crystal & symmetry & theory & bulk modulus [GPa] \\
\hline
Sn$_3$Cu$_2$AgS$_8$ & R$\bar{3}$m, no. 166 & PET-OMat-S (machine-learned potential) & 50 \\
Nb$_5$WCr$_4$ & P4/mmm, no. 123 & PET-OMat-S (machine-learned potential) & 204 \\
MgTiAu$_4$ & Cmmm, no. 65 & HSE & 141 \\
CuPd$_4$In & Cmmm, no. 65 & GGA-PBEsol & 176 \\